Relaxed structures from a DFT study of a Si vacancy near the interface of pseudomorphic Si0.5Ge0.5 on Si(001)

They can include metastable forms and reference structures, such as a clean host or a free molecule. Learned potentials proposed many of the starting structures, and made any amorphous part.

A periodic cell (Ge60Si179, charge +2), relaxed in HSE06:
239
Lattice="12.174 0 0 0 12.174 0 0 0 33.1968" pbc="T T T"
Ge 7.908 0.597 0.691
Si 11.591 1.818 0.673
Si 3.044 3.022 0.731
Si 6.672 4.267 0.671
Ge 10.344 5.471 0.667
Ge 1.833 6.67 0.716
Si 5.464 7.97 0.687
Ge 9.115 9.163 0.702
Ge 0.628 10.31 0.7
Si 4.268 11.574 0.727
Ge 0.024 0.021 2.111
Si 3.651 1.208 2.111
Ge 7.247 2.454 2.109
Ge 10.996 3.628 2.099
Si 2.412 4.815 2.111
Ge 6.073 6.113 2.051
Ge 9.786 7.319 2.13
Si 1.228 8.496 2.125
Si 4.892 9.766 2.096
Si 8.476 10.962 2.127
Si 1.862 0.617 3.514
Si 5.441 1.791 3.517
Ge 9.125 3.043 3.521
Si 0.626 4.258 3.52
Ge 4.228 5.476 3.498
Ge 7.897 6.733 3.527
Si 11.637 7.879 3.519
Ge 3.056 9.152 3.509
Si 6.679 10.365 3.512
Ge 10.315 11.558 3.507
Si 6.077 0 4.9
Ge 1.221 2.429 4.944
Ge 4.859 3.619 4.943
Si 0.023 6.064 4.888
Si 3.644 7.306 4.9
Si 7.282 8.567 4.898
Ge 10.992 9.702 4.905
Si 2.465 11.009 4.904
Ge 9.72 1.214 4.993
Ge 8.493 4.874 4.965
Si 7.843 0.62 6.328
Ge 10.392 5.478 6.347
Ge 1.842 6.661 6.312
Ge 5.471 7.902 6.29
Ge 9.12 9.093 6.323
Ge 0.643 10.426 6.334
Si 4.264 11.602 6.276
Si 11.572 1.817 6.376
Si 3.035 3.058 6.366
Si 6.683 4.219 6.355
Ge 3.656 1.218 7.747
Si 7.256 2.415 7.72
Si 10.988 3.627 7.728
Si 2.462 4.85 7.749
Ge 1.2 8.527 7.734
Ge 4.849 9.781 7.696
Ge 8.549 10.994 7.724
Si 0.006 0.045 7.787
Ge 6.077 6.049 7.756
Si 9.716 7.279 7.757
Ge 9.123 3.017 9.08
Si 7.918 6.695 9.123
Ge 6.697 10.372 9.148
Si 10.382 11.556 9.144
Si 1.818 0.626 9.162
Si 5.483 1.868 9.152
Ge 0.627 4.239 9.158
Si 4.241 5.438 9.155
Ge 11.523 7.906 9.179
Ge 3.033 9.155 9.176
Si 4.826 3.638 10.548
Ge 8.504 4.872 10.521
Si 2.402 11.005 10.533
Ge 6.115 0.065 10.579
Ge 9.736 1.189 10.561
Si 1.267 2.42 10.58
Si 0.034 6.079 10.56
Ge 3.658 7.265 10.578
Ge 7.31 8.5 10.562
Si 10.91 9.757 10.551
Ge 10.369 5.491 11.94
Ge 0.584 10.369 11.927
Ge 4.214 11.611 11.947
Si 7.941 0.622 12.021
Ge 11.607 1.819 11.982
Si 3.045 3.046 11.976
Ge 6.656 4.224 11.965
Si 1.82 6.637 11.963
Si 5.489 7.882 11.966
Si 9.12 9.19 11.955
Ge 1.214 8.488 13.332
Ge 4.892 9.735 13.328
Si 3.648 1.252 13.371
Si 7.331 2.427 13.383
Ge 10.957 3.671 13.429
Si 2.432 4.859 13.373
Ge 6.043 6.088 13.428
Ge 9.678 7.339 13.353
Si 8.564 10.975 13.368
Si 12.153 12.146 13.392
Ge 1.807 0.617 14.755
Ge 5.48 1.841 14.783
Si 9.098 3.062 14.784
Si 0.65 4.283 14.778
Si 4.19 5.462 14.817
Si 7.905 6.662 14.792
Ge 11.535 7.943 14.785
Ge 3.065 9.078 14.776
Ge 6.73 10.385 14.769
Si 10.366 11.558 14.77
Si 6.082 0.011 16.195
Ge 9.718 1.21 16.166
Ge 1.218 2.469 16.213
Si 4.864 3.687 16.187
Si 8.51 4.861 16.166
Ge 0.001 6.102 16.227
Si 3.637 7.29 16.234
Ge 7.312 8.496 16.182
Si 10.942 9.751 16.207
Ge 2.453 10.92 16.229
Si 6.694 4.272 17.542
Si 7.881 0.601 17.571
Si 11.552 1.809 17.57
Si 3.075 3.084 17.57
Si 10.319 5.43 17.559
Si 1.831 6.732 17.627
Si 5.465 7.895 17.57
Si 9.141 9.139 17.573
Si 0.569 10.366 17.568
Si 4.286 11.596 17.581
Si 3.656 1.247 18.936
Si 7.295 2.444 18.912
Si 10.949 3.628 18.942
Si 6.114 6.09 18.923
Si 9.787 7.301 18.886
Si 4.833 9.729 18.898
Si 8.491 10.949 18.924
Si 2.446 4.905 18.968
Si 12.163 12.154 18.964
Si 1.827 0.622 20.283
Si 5.483 1.836 20.29
Si 9.117 3.036 20.287
Si 0.612 4.246 20.284
Si 4.298 5.473 20.3
Si 7.949 6.702 20.286
Si 11.594 7.907 20.268
Si 3.041 9.125 20.293
Si 6.667 10.334 20.295
Si 10.312 11.57 20.292
Si 8.533 4.872 21.639
Si 0.046 6.091 21.624
Si 3.634 7.289 21.631
Si 7.31 8.517 21.634
Si 10.989 9.748 21.612
Si 2.396 10.951 21.623
Si 6.078 12.172 21.637
Si 9.725 1.221 21.654
Si 1.217 2.433 21.656
Si 4.881 3.648 21.66
Si 7.905 0.602 23.006
Si 11.56 1.826 23.004
Si 3.046 3.043 23.006
Si 6.707 4.264 23.008
Si 10.354 5.496 22.987
Si 1.835 6.692 23.021
Si 5.481 7.923 22.994
Si 9.144 9.114 22.986
Si 0.603 10.35 23.015
Si 4.26 11.548 22.986
Si 8.534 10.951 24.349
Si 12.168 0.006 24.368
Si 3.643 1.207 24.351
Si 7.308 2.433 24.363
Si 10.968 3.663 24.352
Si 2.44 4.862 24.372
Si 6.082 6.086 24.356
Si 9.749 7.305 24.359
Si 1.217 8.522 24.367
Si 4.866 9.736 24.356
Si 1.825 0.609 25.72
Si 5.477 1.816 25.709
Si 9.137 3.049 25.713
Si 0.609 4.265 25.725
Si 4.264 5.475 25.724
Si 7.913 6.698 25.714
Si 11.567 7.916 25.728
Si 3.045 9.13 25.721
Si 6.704 10.339 25.709
Si 10.346 11.564 25.724
Si 9.743 1.222 27.078
Si 1.22 2.438 27.079
Si 4.871 3.643 27.074
Si 8.521 4.867 27.075
Si 0 6.09 27.086
Si 3.651 7.302 27.078
Si 7.305 8.519 27.076
Si 10.955 9.742 27.086
Si 2.437 10.958 27.076
Si 6.091 12.169 27.068
Si 7.912 0.61 28.431
Si 11.571 1.827 28.438
Si 3.046 3.045 28.437
Si 6.696 4.251 28.435
Si 10.345 5.478 28.44
Si 1.827 6.7 28.443
Si 5.477 7.906 28.431
Si 9.126 9.132 28.441
Si 0.614 10.353 28.436
Si 4.265 11.563 28.43
Si 0.014 0.004 29.798
Si 3.654 1.216 29.792
Si 7.3 2.427 29.802
Si 10.96 3.65 29.798
Si 2.441 4.873 29.797
Si 6.08 6.078 29.791
Si 9.729 7.302 29.798
Si 1.22 8.531 29.797
Si 4.87 9.734 29.784
Si 8.52 10.963 29.797
Si 11.561 7.918 31.142
Si 6.685 10.35 31.147
Si 10.357 11.573 31.144
Si 1.841 0.605 31.166
Si 5.467 1.827 31.163
Si 9.132 3.035 31.153
Si 0.621 4.253 31.153
Si 4.261 5.479 31.168
Si 7.897 6.693 31.154
Si 3.052 9.134 31.154
Si 9.768 1.22 32.515
Si 1.239 2.434 32.528
Si 4.846 3.647 32.535
Si 8.484 4.853 32.5
Si 0.007 6.09 32.482
Si 3.67 7.319 32.518
Si 7.277 8.523 32.507
Si 10.955 9.746 32.493
Si 2.475 10.958 32.526
Si 6.055 12.164 32.511

A periodic cell (Ge60Si179, charge +1, net moment 1 μB), relaxed in HSE06:
239
Lattice="12.174 0 0 0 12.174 0 0 0 33.1968" pbc="T T T"
Ge 7.909 0.602 0.688
Si 11.592 1.824 0.671
Si 3.047 3.027 0.729
Si 6.674 4.273 0.668
Ge 10.345 5.477 0.665
Ge 1.837 6.675 0.714
Si 5.468 7.976 0.683
Ge 9.117 9.169 0.699
Ge 0.631 10.316 0.697
Si 4.27 11.579 0.723
Ge 6.072 6.117 2.05
Ge 0.023 0.025 2.11
Si 3.651 1.211 2.11
Ge 7.245 2.457 2.107
Ge 10.995 3.631 2.099
Si 2.412 4.818 2.111
Ge 9.784 7.322 2.13
Si 1.227 8.499 2.125
Si 4.892 9.769 2.095
Si 8.474 10.965 2.127
Si 1.862 0.617 3.514
Si 5.44 1.791 3.519
Ge 9.123 3.044 3.523
Si 0.625 4.259 3.522
Ge 4.228 5.476 3.5
Ge 7.896 6.733 3.53
Si 11.636 7.88 3.521
Ge 3.056 9.152 3.51
Si 6.677 10.364 3.514
Ge 10.313 11.559 3.509
Ge 1.218 2.427 4.946
Ge 4.856 3.617 4.947
Si 0.018 6.063 4.892
Si 3.64 7.304 4.904
Si 7.276 8.564 4.902
Ge 10.986 9.7 4.908
Si 2.461 11.007 4.906
Si 6.073 12.172 4.903
Ge 9.715 1.212 4.996
Ge 8.488 4.872 4.97
Si 7.838 0.614 6.334
Ge 1.838 6.655 6.318
Ge 5.464 7.895 6.299
Ge 9.114 9.088 6.329
Ge 0.638 10.42 6.337
Si 4.258 11.595 6.28
Si 11.568 1.813 6.379
Si 3.03 3.051 6.372
Si 6.678 4.213 6.363
Ge 10.387 5.474 6.354
Si 7.25 2.407 7.728
Si 10.983 3.619 7.733
Ge 1.19 8.52 7.74
Ge 4.839 9.774 7.704
Ge 8.539 10.987 7.733
Si 12.171 0.038 7.79
Ge 3.648 1.209 7.754
Si 2.453 4.841 7.757
Ge 6.066 6.038 7.768
Si 9.705 7.274 7.766
Ge 9.12 3.003 9.088
Si 7.906 6.688 9.134
Si 10.374 11.544 9.15
Si 1.808 0.613 9.168
Si 5.474 1.854 9.161
Ge 0.62 4.226 9.169
Si 4.229 5.419 9.172
Ge 11.514 7.897 9.187
Ge 3.022 9.145 9.185
Ge 6.686 10.364 9.159
Ge 8.498 4.859 10.523
Si 2.384 10.992 10.543
Ge 6.1 0.054 10.596
Ge 9.73 1.173 10.571
Si 1.254 2.402 10.591
Si 4.807 3.611 10.568
Si 0.022 6.066 10.568
Ge 3.645 7.251 10.589
Ge 7.294 8.492 10.577
Si 10.9 9.746 10.562
Ge 10.358 5.479 11.95
Ge 0.571 10.354 11.945
Si 7.933 0.602 12.031
Ge 11.603 1.787 11.999
Si 3.027 3.001 12.005
Ge 6.651 4.2 11.963
Si 1.807 6.621 11.974
Si 5.468 7.876 11.983
Si 9.108 9.179 11.966
Ge 4.192 11.599 11.96
Ge 1.2 8.468 13.349
Si 3.602 1.201 13.425
Si 7.319 2.407 13.389
Ge 10.94 3.648 13.426
Si 2.42 4.835 13.376
Ge 6.046 6.067 13.418
Ge 9.672 7.33 13.364
Ge 4.857 9.728 13.351
Si 8.557 10.961 13.385
Si 12.144 12.124 13.423
Ge 5.466 1.811 14.787
Si 9.086 3.045 14.792
Si 0.641 4.236 14.774
Si 4.202 5.421 14.799
Si 7.895 6.651 14.794
Ge 11.517 7.947 14.806
Ge 3.03 9.075 14.814
Ge 6.707 10.376 14.769
Si 10.356 11.527 14.799
Ge 1.785 0.502 14.854
Ge 9.701 1.196 16.175
Ge 1.203 2.432 16.222
Si 4.864 3.661 16.188
Si 8.505 4.852 16.168
Ge 12.143 6.068 16.204
Si 3.674 7.263 16.2
Ge 7.278 8.486 16.173
Si 6.046 12.159 16.209
Si 10.932 9.748 16.256
Ge 2.329 10.787 16.402
Si 6.691 4.265 17.543
Si 1.895 6.539 17.491
Si 7.859 0.589 17.577
Si 11.542 1.775 17.59
Si 3.078 3.039 17.563
Si 10.304 5.434 17.573
Si 5.457 7.891 17.583
Si 9.095 9.133 17.553
Si 4.252 11.547 17.602
Si 0.454 10.049 17.881
Si 3.657 1.219 18.947
Si 7.294 2.442 18.915
Si 10.951 3.623 18.936
Si 6.122 6.087 18.922
Si 9.779 7.332 18.883
Si 4.871 9.727 18.937
Si 8.507 10.954 18.93
Si 2.473 4.854 18.978
Si 12.156 12.116 18.965
Si 11.713 8.148 19.983
Si 1.815 0.619 20.284
Si 5.484 1.837 20.293
Si 9.116 3.058 20.285
Si 0.604 4.285 20.275
Si 4.312 5.488 20.305
Si 7.956 6.723 20.274
Si 3.065 9.124 20.289
Si 6.698 10.345 20.299
Si 10.308 11.612 20.308
Si 0.074 6.251 21.471
Si 6.091 0.006 21.642
Si 1.218 2.458 21.641
Si 8.545 4.902 21.63
Si 3.679 7.318 21.642
Si 7.327 8.529 21.64
Si 10.991 9.767 21.578
Si 2.432 10.959 21.624
Si 9.72 1.256 21.662
Si 4.894 3.659 21.658
Si 10.413 5.573 22.899
Si 7.909 0.623 23.011
Si 11.568 1.855 22.996
Si 3.051 3.06 22.996
Si 6.724 4.284 23.003
Si 1.837 6.728 22.967
Si 5.507 7.928 23.002
Si 9.17 9.135 22.966
Si 0.611 10.369 22.983
Si 4.266 11.571 22.991
Si 0.005 0.023 24.349
Si 3.658 1.23 24.349
Si 10.989 3.725 24.301
Si 2.434 4.895 24.337
Si 9.768 7.324 24.336
Si 1.227 8.544 24.342
Si 8.55 10.964 24.337
Si 7.317 2.456 24.361
Si 6.104 6.101 24.361
Si 4.883 9.752 24.351
Si 1.834 0.627 25.708
Si 5.486 1.843 25.709
Si 9.162 3.088 25.682
Si 0.619 4.29 25.705
Si 4.264 5.496 25.702
Si 7.939 6.71 25.704
Si 11.581 7.934 25.709
Si 3.053 9.146 25.705
Si 6.718 10.356 25.7
Si 10.36 11.584 25.711
Si 6.102 0.012 27.058
Si 9.758 1.252 27.053
Si 1.225 2.458 27.062
Si 4.872 3.668 27.065
Si 8.537 4.885 27.069
Si 0.01 6.109 27.074
Si 3.656 7.319 27.065
Si 7.32 8.533 27.064
Si 10.967 9.758 27.072
Si 2.445 10.974 27.063
Si 7.925 0.633 28.414
Si 11.58 1.844 28.427
Si 3.05 3.061 28.427
Si 6.704 4.271 28.424
Si 10.358 5.493 28.433
Si 1.836 6.714 28.434
Si 5.487 7.919 28.417
Si 9.138 9.147 28.431
Si 0.623 10.367 28.426
Si 4.274 11.578 28.419
Si 0.02 0.018 29.788
Si 3.658 1.229 29.782
Si 7.305 2.442 29.79
Si 10.967 3.663 29.793
Si 2.445 4.886 29.791
Si 6.087 6.093 29.784
Si 9.737 7.316 29.791
Si 1.226 8.544 29.79
Si 4.877 9.745 29.772
Si 8.529 10.981 29.783
Si 9.136 3.047 31.146
Si 0.627 4.263 31.15
Si 7.904 6.705 31.148
Si 11.568 7.929 31.138
Si 3.059 9.144 31.147
Si 6.693 10.363 31.136
Si 10.363 11.585 31.137
Si 1.846 0.615 31.16
Si 5.471 1.838 31.154
Si 4.268 5.489 31.161
Si 9.77 1.229 32.51
Si 1.242 2.441 32.525
Si 4.848 3.655 32.529
Si 8.487 4.862 32.495
Si 0.01 6.099 32.479
Si 3.673 7.327 32.513
Si 7.281 8.534 32.5
Si 10.958 9.756 32.489
Si 2.479 10.965 32.52
Si 6.058 12.172 32.503

A periodic cell (Ge60Si179, net moment 2 μB), relaxed in HSE06:
239
Lattice="12.174 0 0 0 12.174 0 0 0 33.1968" pbc="T T T"
Ge 7.91 0.602 0.688
Si 11.593 1.824 0.671
Si 3.047 3.027 0.729
Si 6.674 4.273 0.667
Ge 10.346 5.477 0.666
Ge 1.838 6.675 0.714
Si 5.469 7.976 0.683
Ge 9.119 9.17 0.7
Ge 0.632 10.316 0.697
Si 4.271 11.579 0.722
Ge 0.023 0.024 2.111
Si 3.652 1.21 2.111
Ge 7.246 2.457 2.108
Ge 10.995 3.63 2.1
Si 2.412 4.817 2.112
Ge 6.072 6.116 2.05
Ge 9.784 7.321 2.132
Si 1.227 8.499 2.126
Si 4.892 9.768 2.095
Si 8.475 10.965 2.128
Si 1.863 0.614 3.515
Si 5.441 1.788 3.521
Ge 9.123 3.04 3.526
Si 0.625 4.256 3.524
Ge 4.228 5.473 3.502
Ge 7.896 6.728 3.531
Si 11.636 7.876 3.522
Ge 3.057 9.148 3.511
Si 6.678 10.361 3.515
Ge 10.314 11.555 3.511
Ge 1.219 2.423 4.949
Si 0.018 6.059 4.895
Si 3.64 7.3 4.907
Si 7.275 8.558 4.904
Ge 10.986 9.695 4.911
Si 2.461 11.002 4.908
Si 6.073 12.167 4.904
Ge 9.715 1.207 4.999
Ge 4.856 3.613 4.951
Ge 8.489 4.868 4.974
Si 7.838 0.608 6.337
Ge 1.838 6.648 6.322
Ge 5.465 7.889 6.304
Ge 9.113 9.08 6.33
Ge 0.639 10.413 6.34
Si 4.26 11.589 6.283
Si 11.569 1.806 6.382
Si 3.032 3.045 6.376
Si 6.679 4.207 6.368
Ge 10.388 5.468 6.359
Si 7.251 2.4 7.733
Si 10.985 3.611 7.737
Ge 1.191 8.512 7.745
Ge 4.84 9.767 7.71
Ge 8.538 10.977 7.734
Si 12.172 0.029 7.793
Ge 3.65 1.2 7.758
Si 2.454 4.834 7.762
Ge 6.065 6.031 7.774
Si 9.705 7.267 7.771
Ge 9.123 2.994 9.092
Si 7.907 6.679 9.14
Si 1.808 0.603 9.172
Si 5.476 1.845 9.167
Ge 0.621 4.217 9.176
Si 4.229 5.41 9.18
Ge 11.514 7.887 9.193
Ge 3.023 9.135 9.191
Ge 6.686 10.355 9.165
Si 10.373 11.531 9.15
Ge 8.502 4.85 10.529
Si 2.384 10.981 10.549
Ge 6.099 0.043 10.604
Ge 9.731 1.157 10.57
Si 1.255 2.389 10.595
Si 4.808 3.598 10.573
Si 0.023 6.057 10.576
Ge 3.643 7.241 10.597
Ge 7.293 8.483 10.585
Si 10.902 9.737 10.567
Si 7.936 0.591 12.037
Ge 11.599 1.77 11.998
Si 3.027 2.989 12.011
Ge 6.654 4.193 11.967
Ge 10.358 5.471 11.96
Si 1.807 6.61 11.985
Si 5.467 7.866 11.992
Si 9.111 9.168 11.973
Ge 0.572 10.338 11.956
Ge 4.191 11.586 11.97
Si 3.598 1.185 13.432
Si 7.319 2.396 13.393
Ge 10.944 3.627 13.42
Si 2.422 4.816 13.379
Ge 6.042 6.051 13.421
Ge 9.678 7.324 13.377
Ge 1.2 8.456 13.363
Ge 4.849 9.714 13.363
Si 8.56 10.95 13.393
Si 12.146 12.111 13.428
Ge 5.464 1.805 14.791
Si 9.087 3.04 14.792
Si 0.63 4.229 14.769
Si 4.199 5.423 14.806
Si 7.89 6.645 14.796
Ge 11.522 7.923 14.829
Ge 3.032 9.046 14.837
Ge 6.705 10.367 14.773
Si 10.362 11.515 14.811
Ge 1.781 0.488 14.87
Ge 9.705 1.192 16.178
Ge 1.208 2.426 16.217
Si 4.859 3.652 16.184
Si 8.508 4.85 16.171
Ge 0.009 6.036 16.2
Si 3.632 7.216 16.218
Ge 7.265 8.477 16.182
Si 6.044 12.152 16.211
Si 10.941 9.734 16.268
Ge 2.325 10.764 16.415
Si 6.686 4.265 17.538
Si 7.857 0.589 17.576
Si 11.546 1.781 17.592
Si 3.076 3.041 17.574
Si 10.318 5.442 17.557
Si 1.824 6.683 17.591
Si 5.428 7.881 17.576
Si 9.09 9.131 17.553
Si 4.251 11.537 17.608
Si 0.451 10.036 17.922
Si 3.655 1.214 18.939
Si 7.293 2.445 18.912
Si 10.955 3.635 18.931
Si 2.467 4.875 18.925
Si 6.119 6.091 18.919
Si 9.797 7.337 18.878
Si 4.857 9.717 18.942
Si 8.505 10.956 18.932
Si 12.153 12.119 18.968
Si 11.744 8.189 19.953
Si 1.813 0.632 20.286
Si 5.479 1.844 20.288
Si 9.117 3.069 20.279
Si 0.62 4.305 20.257
Si 4.29 5.498 20.285
Si 7.962 6.733 20.262
Si 3.034 9.164 20.304
Si 6.688 10.348 20.293
Si 10.304 11.625 20.311
Si 0.083 6.274 21.447
Si 6.09 0.016 21.639
Si 1.218 2.478 21.632
Si 4.888 3.677 21.645
Si 8.546 4.914 21.622
Si 3.674 7.336 21.626
Si 7.33 8.536 21.635
Si 10.993 9.775 21.569
Si 2.441 10.99 21.646
Si 9.718 1.27 21.66
Si 10.421 5.59 22.881
Si 7.908 0.634 23.007
Si 11.57 1.868 22.989
Si 3.051 3.073 22.991
Si 6.721 4.295 22.992
Si 1.838 6.741 22.957
Si 5.502 7.937 22.991
Si 9.174 9.147 22.959
Si 0.608 10.385 22.982
Si 4.271 11.595 23.002
Si 0.004 0.036 24.346
Si 10.99 3.741 24.291
Si 2.434 4.908 24.33
Si 9.769 7.333 24.327
Si 1.227 8.556 24.335
Si 4.884 9.762 24.346
Si 8.55 10.973 24.332
Si 3.662 1.252 24.355
Si 7.315 2.469 24.355
Si 6.102 6.112 24.353
Si 1.834 0.638 25.705
Si 5.489 1.859 25.712
Si 9.163 3.1 25.673
Si 0.619 4.3 25.698
Si 4.264 5.506 25.697
Si 7.94 6.719 25.696
Si 11.582 7.943 25.703
Si 3.053 9.155 25.699
Si 6.719 10.365 25.696
Si 10.359 11.595 25.707
Si 9.757 1.263 27.048
Si 6.103 0.021 27.055
Si 1.224 2.468 27.059
Si 4.873 3.681 27.066
Si 8.537 4.894 27.064
Si 0.01 6.118 27.069
Si 3.657 7.328 27.06
Si 7.322 8.54 27.059
Si 10.967 9.766 27.067
Si 2.446 10.982 27.058
Si 7.926 0.64 28.411
Si 11.579 1.851 28.423
Si 3.05 3.069 28.425
Si 6.706 4.28 28.423
Si 10.359 5.499 28.429
Si 1.836 6.721 28.43
Si 5.489 7.925 28.413
Si 9.139 9.153 28.428
Si 0.624 10.373 28.422
Si 4.274 11.585 28.416
Si 0.019 0.023 29.784
Si 3.658 1.235 29.779
Si 7.304 2.448 29.788
Si 10.967 3.669 29.791
Si 2.445 4.892 29.79
Si 6.088 6.1 29.783
Si 9.738 7.322 29.788
Si 1.226 8.55 29.787
Si 4.878 9.751 29.769
Si 8.53 10.987 29.78
Si 9.136 3.05 31.145
Si 0.627 4.267 31.148
Si 7.905 6.71 31.148
Si 11.569 7.932 31.136
Si 3.06 9.147 31.144
Si 6.694 10.366 31.134
Si 10.364 11.588 31.136
Si 1.846 0.619 31.157
Si 5.471 1.842 31.152
Si 4.268 5.493 31.159
Si 6.058 0.001 32.502
Si 9.77 1.232 32.509
Si 1.242 2.444 32.524
Si 4.848 3.657 32.528
Si 8.487 4.865 32.495
Si 0.01 6.101 32.479
Si 3.674 7.33 32.513
Si 7.282 8.538 32.5
Si 10.959 9.758 32.488
Si 2.479 10.968 32.519
